DFT results

| crystal | space group | system | method | remark | energy of substitution [eV] |
|---|---|---|---|---|---|
| Cu2GeTe3 (copper germanium telluride) | Cm, monoclinic | Ge-site Zn, site fraction 1/5 | SOGGA | doubtful: it includes the strain energy of another functional's geometry | -0.61 |
| chalcopyrite silver indium sulfide | I-42d, tetragonal | Ag-site Mo, site fraction 1/8 | r2SCAN+rVV10 | - | 2.63 |